Simulation summary

According to r2SCAN meta-GGA, Mg at the Hf position in monoclinic HfO<sub>2</sub> (space group P2<sub>1</sub>/c) (charge state -2, C1 symmetry) has a mean distance from Mg to 2 O neighbours (for the defect's Mg) of 2.045 Å and a net spin moment of 0 μB.